We ran r2SCAN + T-matrix on Pd on C's site in 4H-SiC (space group P63mc) (4H polytype, hexagonal (h) C site, charge +2) (remark: not checked against measurements; the defect's scattering is probably a little low; a charged defect's resonance can depend on the cell's size) and found that its lowest resonance frequency in phonon scattering from the phase shifts, including broad resonances is 2.2 THz.
We ran HSE06 (partly with r2SCAN force constants) + T-matrix on a tungsten-on-indium substitution (WIn) in ZnInGaO4 (space group R3m) (modeled as ordered, charge state q = +3) (remark: not checked against measurements; the defect's scattering is probably a little low; a charged defect's resonance can depend on the cell's size; the change in the bonds probably reaches beyond the atoms calculated; the real, disordered material conducts heat much less well) and found that its lowest resonance frequency in phonon scattering from the phase shifts, including broad resonances is 1.5 THz.
When a phosphorus-on-silicon substitution (PSi) in beta-Si3N4 (space group P63/m) (q = -3, P displaced from the lattice site on relaxation, similar to a vacancy–interstitial complex) is calculated with r2SCAN + T-matrix (remark: not checked against measurements; the defect's scattering is probably a little low; a charged defect's resonance can depend on the cell's size; this method makes the pure crystal's conductivity far too high), the lowest resonance frequency in phonon scattering from the phase shifts, including broad resonances is 4.8 THz.
We ran PBEsol (partly with r2SCAN force constants) + T-matrix on nickel in an interstitial position (Ni_i) in AlN (q = +2, 2 unpaired spins) (remark: not checked against measurements; the defect's scattering is probably a little low; a charged defect's resonance can depend on the cell's size; leaves out scattering by the defect's spin or reorientation) and found that its lowest resonance frequency in phonon scattering from the phase shifts, including broad resonances is 5.0 THz.
When interstitial Fe in zinc-blende GaAs (space group F-43m) (neutral, 2 unpaired electrons) is calculated with PBEsol (partly with r2SCAN force constants) + T-matrix (remark: not checked against measurements; leaves out scattering by the defect's spin or reorientation), the lowest resonance frequency in phonon scattering from the phase shifts, including broad resonances is 3.2 THz.
When interstitial B in rutile GeO2 (space group P42/mnm) (charge +3) is calculated with r2SCAN + T-matrix (remark: not checked against measurements; the defect's scattering is probably a little low; a charged defect's resonance can depend on the cell's size), the lowest resonance frequency in phonon scattering from the phase shifts, including broad resonances is 6.3 THz.
When nickel in an interstitial position (Ni_i) in InP (q = +1, spin S = 1/2) is calculated with PBEsol (partly with r2SCAN force constants) + T-matrix (remark: not checked against measurements; the defect's scattering is probably a little low; a charged defect's resonance can depend on the cell's size; leaves out scattering by the defect's spin or reorientation; from a small supercell, whose images affect the defect strongly; sensitive to a small gap between the defect's levels), the lowest resonance frequency in phonon scattering from the phase shifts, including broad resonances is 1.4 THz.
When magnesium in an interstitial position (Mg_i) in C (space group Fd-3m) (net charge +2 e) is calculated with HSE06 (partly with r2SCAN force constants) + T-matrix (remark: not checked against measurements; from a small supercell, whose images affect the defect strongly), the lowest resonance frequency in phonon scattering from the phase shifts, including broad resonances is 12 THz.